Calculated properties

Task: estimate the PBEsol result for SnVGe₂ [P4̄m2, #115].
Answer: magnetic moment 0.2 μB/atom

Task: estimate the PBEsol result for MnCoNi₂ [Pmmm, #47] (under biaxial strain of +0.5% in the (010) plane).
Answer: magnetic moment 0.0 μB/atom

Q: What does LDA give for MgFe₂O₄ [Fd3̄m, #227] (remark: not the ground state)?
A: The magnetic moment is 1.4 μB/atom.
As measured, it has a saturation moment per atom of 0.157 μB (spinel, extrapolated to 0 K).

Task: estimate the r2SCAN result for CaMnO2 [C2/m].
Answer: magnetic moment 0.0 μB/atom